Simulation summary

Q: What does binary-encounter-Bethe (BEB) theory on Hartree-Fock orbitals with an ωB97M-V threshold give for gaseous OsS3 (name: osmium trisulfide) (remark: not checked against measurements; Hartree-Fock's electronic state may differ from DFT's)?
A: The total ionization cross section at an incident electron energy of 70 eV is 14.7 Å², the total ionization cross section at an incident electron energy of 100 eV is 13.9 Å², the total ionization cross section at an incident electron energy of 200 eV is 10.7 Å², the total ionization cross section at an incident electron energy of 500 eV is 6.13 Å² and the total ionization cross section at an incident electron energy of 1000 eV is 3.68 Å².

Q: What does binary-encounter-Bethe (BEB) theory on Hartree-Fock orbitals with an ωB97M-V threshold give for gaseous SeCl(NHMe) (name: chloro(methylamido)selenium) (remark: not checked against measurements)?
A: The total ionization cross section at an incident electron energy of 70 eV is 12.1 Å², the total ionization cross section at an incident electron energy of 100 eV is 11.6 Å², the total ionization cross section at an incident electron energy of 200 eV is 9.00 Å², the total ionization cross section at an incident electron energy of 500 eV is 5.18 Å² and the total ionization cross section at an incident electron energy of 1000 eV is 3.11 Å².

Task: estimate the binary-encounter-Bethe (BEB) theory on Hartree-Fock orbitals with an ωB97M-V threshold result for gaseous AlMe2(CH2SiMe3) (name: dimethyl(trimethylsilylmethyl)aluminium) (remark: not checked against measurements).
Answer: total ionization cross section at an incident electron energy of 70 eV 23.6 Å², total ionization cross section at an incident electron energy of 100 eV 22.6 Å², total ionization cross section at an incident electron energy of 200 eV 17.5 Å², total ionization cross section at an incident electron energy of 500 eV 10.0 Å² and total ionization cross section at an incident electron energy of 1000 eV 6.01 Å²

Q: What does binary-encounter-Bethe (BEB) theory on Hartree-Fock orbitals with an ωB97M-V threshold give for gaseous dmbd (name: 2,3-dimethyl-1,3-butadiene) (remark: not checked against measurements)?
A: The total ionization cross section at an incident electron energy of 70 eV is 14.6 Å², the total ionization cross section at an incident electron energy of 100 eV is 14.2 Å², the total ionization cross section at an incident electron energy of 200 eV is 11.2 Å², the total ionization cross section at an incident electron energy of 500 eV is 6.54 Å² and the total ionization cross section at an incident electron energy of 1000 eV is 3.96 Å².